With transition-state theory on HSE06-D3(BJ)//r²SCAN+rVV10, we obtain for bis(ethylbenzene)molybdenum adsorbed on clean, unfunctionalized surface of amorphous HfO2 (A = 1.19 nm² per cell) (remark: not checked against measurements; crowded by its periodic images; one patch of a glass that a learned potential made) a Arrhenius activation energy of molecular desorption (250 °C) of 1.77 eV, a log10 of the rate constant of molecular desorption in s⁻¹ (150 °C) of -2.3, a log10 of the rate constant of molecular desorption in s⁻¹ (250 °C) of 1.7, a log10 of the rate constant of molecular desorption in s⁻¹ (350 °C) of 4.5 and a log10 of the rate constant of molecular desorption in s⁻¹ (450 °C) of 6.4. Calculations on bis(ethylcyclopentadienyl)ruthenium adsorbed on a full inhibitor layer of CF3C2H4SH (bound by CF3C2H4SH → C3H4SF3* + ½ H2; 5.6 per nm²) on bare TiN(100) (1.78 nm² cell) with r²SCAN+rVV10 yield a shortest distance from the molecule's H to an inhibitor's F of 2.54 Å, a height of the precursor's Ru above the undisturbed layer's top heavy atom of 3.6 Å and a net Bader charge of the adsorbed molecule of 0.30 e. With transition-state theory on HSE06-D3(BJ)//r²SCAN+rVV10, we obtain for the reaction Mo(PhEt)2 → Mo(PhEt)* + PhEt (Mo(PhEt)2 = bis(ethylbenzene)molybdenum) on methylated a-SiO2 slab modeling SiOCH, bearing 2.8 Si-CH3 groups and 1.4 OH groups per nm² (in-plane cell area 1.45 nm², pressure of the gas 10 Pa) (remark: r2SCAN+rVV10 missed its lab check on sticking probabilities; a higher saddle may lie on the way; a lower path may exist; an approximate top, which may be no true saddle; one patch of a glass that a learned potential made; the saddle covers only part of the step; the saddle may be that of another motion; the slab may have a lower form) a log10 of the net rate per site in s⁻¹, ignoring competing reactions (150 °C) of -20.6, a log10 of the net rate per site in s⁻¹, ignoring competing reactions (250 °C) of -15.9, a log10 of the net rate per site in s⁻¹, ignoring competing reactions (350 °C) of -12.9 and a log10 of the net rate per site in s⁻¹, ignoring competing reactions (450 °C) of -11.0.